Calculated properties

Compound & Method & Remark & Result \\
\hline
gas-phase ligand exchange Mo(CH2CHCH2)Cp(CO)2 + SiH2I2 → MoCpI(CO)2 + SiH2ICH2CHCH2 & PW6B95-D3(BJ) on a saddle from the learned potential OrbMol-v2 & not checked against measurements; DFT didn't confirm this saddle & singlet transition-state energy without ZPE relative to the free reactants 100.3 kJ mol⁻¹ \\
the gas-phase ligand exchange VCl4 + Zn(C2H5)2 → V(C2H5)Cl3 + Zn(C2H5)Cl & r2SCAN-D4 on a saddle from the learned potential OrbMol-v2 & not checked against measurements; DFT didn't confirm this saddle & TS electronic energy relative to isolated reactants (doublet surface) -13.0 kJ mol⁻¹ \\